Simulation summary

Formula, Space group, System, Theory, Remark, Net magnetic moment [μB per atom]
Co5PdNi6, Cmmm, "(010) surface, 10.4 Å film", r2SCAN, -, 1.21
Co2GeNi2Si3, Fmm2, -, LDA, -, 0.07
BFe3 (010) surface, Pnma, thickness t = 13.0 Å, r2SCAN, -, 1.87
CoNiCu3, R3m, "(11-20) surface, 7.4 Å film", HISS, -, 0.57
CrO5P, P4/n, "free-standing 2D crystal, 2 monolayers", PBEsol+U+SOC, -, 0.14
PdCo2Ge2, P4/mbm, "(100) surface, 10.2 Å film", PBEsol, -, 0.12
VPd, Pnma, "(100) surface, 13.8 Å film", PBEsol, doubtful, 0.10
Y2MnS4, Fd-3m, -, PBEsol, -, 0.71
Al2C2Cr3W (11-20) surface, P3m1, thickness t = 7.2 Å, PBEsol, doubtful, 0.32
Co2Fe3Pd (110) surface, P4/mmm, thickness t = 5.8 Å, HSE06, -, 2.21
FeNb4Ta, C2/m, -, r2SCAN+rVV10, -, 0.07
Ce2Cu2Mg, P4/mbm, -, HSE06, -, 0.48
Au3Mg2Ti (101) surface, P4/mmm, thickness t = 12.0 Å, HSE06, -, 0.21
Co4P2Zr (001) surface, P4_2/mnm, thickness t = 7.0 Å, r2SCAN, -, 0.84
Ca2IrO6Ru, C2/m, -, HSE06, doubtful, 0.10
MnPt3, P63/mmc, "(0001) surface, 4.5 Å film", r2SCAN, -, 1.29
VNi5As, P4/mmm, -, HSE06, -, 0.29
CrNi5 (101) surface, P4/mmm, thickness t = 9.5 Å, LDA, doubtful, 0.38
CdI4V, C2/m, "free-standing 2D crystal, number of layers: 1", rVV10, -, 0.50
clinopyroxene FeGe2NaO6 (001) surface, -, thickness t = 10.5 Å, r2SCAN, not the ground state, 0.50
Co2Pt, C2/m, -, HSEsol, -, 1.53
AlB2-type B2Cr, -, -, r2SCAN, -, 0.64
CaFe2PSi, -, "film, in (100) orientation,, t ≈ 8 Å, outermost Ca atoms replaced with Y", PBEsol, "doubtful: the cells may differ in a second way, such as a distortion that only some of them made, so their differences needn't come from the stated change", 0.03
PdFeTe2, P-3m1, "(11-20) surface, 8.0 Å film", r2SCAN, -, 0.90